First-principles data

- Si(001)-(2×1):H surface with SB steps of the rebonded type, bare only at the reaction site, reaction H2Se(g) → SeH* + H* (dissociative adsorption) at two neighbouring rebonded atoms at a step's foot (bare Si and bare Si), periodic surface cell, 4.73 nm²: r2SCAN+rVV10 bond distance of the new Se-Si bond in the product state 2.30 Å, bond distance of the new H-Si bond in the product state 1.49 Å
- dissociative electron capture by gaseous GeFI$_2$ to give GeI$_2$⁻ and atomic fluorine: ωB97M-V//ωB97X-D3(BJ) (remark: not checked against measurements) 0 K thermochemical limit for the reaction 1.53 eV
- TiN(111) capped by 1 ML O in the next-layer N positions, with one in three O bearing H, reaction O-H* + MoOF4 → O-MoF4(OH)*, simulation cell cross-section 0.93 nm²: rev-vdW-DF2//r2SCAN+rVV10 (remark: not checked against measurements) energy of the adsorbed products relative to the separated reactants -0.97 eV
- amorphous SiO$_2$ with 1.4 × 10¹⁴ free OH groups/cm², etch step (*O)3SiF + HCl(g) → (*O)2SiClF + *OH (HCl breaking the Si-O back bond), at the Si atom initially bonded to one F (1.58 Å) and three O (1.63, 1.63, 1.65 Å), 1.65 Å bond cleaved, 1.45 nm² surface cell: r2SCAN+rVV10 (remark: not checked against measurements; one patch of a glass that a learned potential made; one site of one small amorphous model; the surface is metastable, as it has a lower form) initial-state adsorption energy E$_{ad}$ (negative for binding) -0.48 eV
- clean Mo(110), reaction AlEt3 → AlEt2* + Et* (AlEt3 = triethylaluminium) at a full inhibitor layer of (dimethylamino)trimethylsilane (bound by SiMe3(NMe2) → SiC5H14N* + ½ H2; 2.0 per nm²), 1.54 nm² supercell, gas pressure 10 Pa: transition-state theory on r2SCAN+rVV10 (remark: not checked against measurements; the inhibitors move aside, over an unknown barrier; with estimated vibrations) common logarithm of the net per-site reaction rate in s⁻¹ at 150 °C, competition from other reactions ignored 4.4, common logarithm of the net per-site reaction rate in s⁻¹ at 250 °C, competition from other reactions ignored 4.3, common logarithm of the net per-site reaction rate in s⁻¹ at 350 °C, competition from other reactions ignored 3.8
- amorphous In-Ga-Zn-O (In:Ga:Zn = 3:1:1), Zn atom (neighbours O at 2.04, 2.08, 2.11 and 2.13 Å; H at 1.67 Å; nearest metal Zn at 2.92 Å; 1.67 Å from the defect) at interstitial H (charge -1; as H on metal; nearest metals Zn at 1.7 Å, In at 1.9 Å, In at 3.0 Å, In at 3.3 Å and Ga at 3.4 Å): r2SCAN ΔSCF (remark: not checked against measurements; a learned potential made the glass; usually not the lowest form at this charge; without the cell's charged background, about 0.2 eV higher per unit of positive charge) ΔE$_B$(Zn 2p) with respect to the pristine-film Zn average 0.37 eV
- Ru(cyclo[CCHCHCHCHCH])(chd) adsorbed on Ru(0001), chd: 1,3-cyclohexadiene: RPBE//rev-vdW-DF2 (remark: the same calculation in rev-vdW-DF2 missed its lab check) E$_f$ [reference phases: Ru(s), CH$_4$(g), H$_2$(g)] 14.26 eV
- the gas-phase ion-pair formation e⁻ + HfCl3Br → HfCl3⁺ + Br⁻ + e⁻: ωB97M-V//ωB97X-D3(BJ) (remark: not checked against measurements) 0 K thermochemical limit for the reaction 9.00 eV